First-principles data

amorphous gallium-zinc oxide (1:2 Ga:Zn), O atom (neighbours Zn at 1.90 Å (which has 4 O), Ga at 1.97 Å (5 O), Zn at 2.02 Å (4 O), Zn at 2.24 Å (4 O)), defect-free, quenched sample 2, 1 eV broadening, energy scale calibrated to ZnO's measured peak; r²SCAN with a full core hole (remark: not checked against measurements; a learned potential made the glass); peak cross-section of the O K-edge absorption (1st of 4 peaks): 1.24 Mb; peak cross-section of the O K-edge absorption (2nd of 4 peaks): 0.73 Mb; peak cross-section of the O K-edge absorption (3rd of 4 peaks): 0.49 Mb; peak cross-section of the O K-edge absorption (4th of 4 peaks): 0.41 Mb
ZrSiO4 in I41/amd, Cr on Zr's site; DD-RSH-CAM (remark: a charge may not be stable; this method missed its lab check on levels); emission width at 300 K (hole capture at charge -2): 0.80 eV
polar orthorhombic (Pca21) Hf0.5Zr0.5O2 with La on 12.5% of the cation sites and Mo on 6.25% of the cation sites, stress-free, one quasi-random Hf13Zr13La4Mo2O64 cell, uniform polarization reversal with oxygen crossing the cation planes, through Pbcm; r²SCAN+rVV10 (remark: not checked against measurements); switching barrier: 155.2 meV per formula unit; energy of the reversed state relative to the start, with the dopants left in place: 3.7 meV per formula unit; spontaneous polarization (half the charge switched along c): 74.9 μC/cm²
Y–O bond cleavage in Y(OH)F(H2O)-OY(OH)2(H2O) (a cluster model of Y2O3) by OH⁻ in aqueous solution, 3 further explicit waters, etchant at 1 mol/L, hydrolysis; PBE0-D3(BJ)/SMD//B3LYP-D4 (remark: this method missed its lab check; the metal has fewer neighbors than in many solids, so may react far more easily than its film; the metal may hold too few waters; ωB97M-V's barriers on metals are below measured ones; forms with a further bridge, which can be much lower, were left out); Gibbs energy barrier at 25 °C (largest rise from the reactants or any minimum reached first): 36.3 kJ/mol; log10 of the Eyring rate per bond in s⁻¹ (25 °C, 1 mol/L of etchant): 6.4
elementary step HCHO* → HCO* + H* on the Ir(111) surface precovered by 2.5 Me-amd nm⁻², 1.61 nm² cell, Me-amd: N,N'-dimethylacetamidinate; RPBE//rev-vdW-DF2 (remark: any barrier to entering the layer is left out); energy of the transition state relative to the gas-phase reactant: -0.16 eV
wurtzite Zn0.67Mg0.33O with Se on 4.17% of the anion sites, stress-free, one quasi-random Zn32Mg16O46Se2 cell; r²SCAN+rVV10; mean Born effective charge of Se (perpendicular to c): -1.31 e; mean Born effective charge of Se (along c): -1.46 e
Si substituting for Co at the coincidence interface of Si-terminated CoSi2(111) with Ta-terminated WC-type TaN(0001), one antisite atom per 0.86 nm², matched at 7:12 surface cells, rotated by 10.9°, TaN strained by -2.2% and -2.2%; r²SCAN (remark: not checked against measurements; an idealized interface, with no sites tried inside the TaN; the conductor would break within itself first); free-surface segregation energy from a substitutional site in bulk CoSi2 (negative if bound) (antisite atom on the TaN fracture surface): -0.95 eV
wurtzite GaN in P63mc, Nb on Ga's site, charge +1, 1 unpaired electron; PBEsol (remark: from a small supercell, whose images affect the defect strongly; sensitive to a small gap between the defect's levels); stretching force constant between Nb and N (the nearest N): 13.6 eV/Å²; stretching force constant between Nb and N (the 2nd to 3rd nearest N): 11.4 eV/Å²; stretching force constant between Nb and N (the 4th nearest N): 10.5 eV/Å²